Q: What does PBEsol+D3(BJ) give for C6H18SSi2 [C2/c]?
A: The computed bandgap is 4.61 eV.